Computed values

1. atomic H adsorbed on TiN(111), with a full layer of F in the places of the next N, surface coverage 1.08 /nm²: RPBE (remark: an idealized termination; a bond of the surface opens) shortest bond from adsorbate H to surface Ti 1.78 Å